First-principles data

Crystal & Space group & System & Theory & Remark & Energy of substitution [eV] \\
\hline
MoSe$_{3}$TaTe & P3m1 & P replacing Te ($\mathrm{P_{Te}}$), site fraction 1/4 & MACE-MPA-0 (machine-learned potential) & doubtful: it includes the strain energy of another functional's geometry & -0.2 \\
C$_{2}$WZr & R-3m & Hf replacing Zr ($\mathrm{Hf_{Zr}}$), site fraction 1/7 & LDA & doubtful: it includes the strain energy of another functional's geometry & -0.2 \\